Calculated properties

We ran GGA-PBEsol on rhombohedral AlInSb2 (space group R3m) (remark: without LO-TO splitting) and found that its highest phonon wavenumber at q = 0 (without LO–TO splitting) is 314 1/cm.
We ran HSE on La2AgCu (space group Amm2) and found that its formation enthalpy is -0.20 eV/atom.
We ran HSE on trigonal Y3Te2Se (space group P-3m1) (remark: without LO-TO splitting) and found that its highest phonon wavenumber at q = 0 (without LO–TO splitting) is 204 1/cm.
When η-Sn4Au (space group Ccce) (ε_[100] = +3%, uniaxial) is calculated with r²SCAN, the calculated band gap is 0.00 eV.